HSE06 hybrid DFT gives Sr4AgAuO6 (Cmcm, no. 63) (external pressure of 20 GPa) a calculated smallest direct gap of 2.788 eV.